When F on O's site next to Sr on Zr's site in monoclinic ZrO2 (P21/c) (charge 0, spin 1/2, on the O site with 3 Zr at a mean 2.09 Å, about C1 symmetry, nucleus: Sr with 1 F at 2.30 Å and 6 O at 2.32 to 2.48 Å, part of the defect, 2.38 Å from the atom with the most spin) is calculated with HSE (remark: this charge is never the stable one; the isotropic part lacks core polarization), the principal HFCC A(⁸⁷Sr), smallest in magnitude is -11.7 MHz, the ⁸⁷Sr A-tensor principal component (second largest in magnitude) is -11.8 MHz and the strontium-87 hyperfine tensor eigenvalue with the largest absolute value is -27.6 MHz.